Calculated properties

silicon at the (10-12)[1-210] symmetric tilt grain boundary in hcp ruthenium (1 solute atom per 0.69 nm²) was studied in r²SCAN (remark: not checked against measurements), where its free-surface segregation energy from a substitutional site in bulk Ru (negative if bound) (solute at its most stable site on either fracture surface) equals -1.66 eV.